Formula  Symmetry  Method  Real dielectric function ε1(633 nm)  Imaginary permittivity ε″ at 633 nm
AuPt2Mg  I4/mmm  r²SCAN  -7.2  16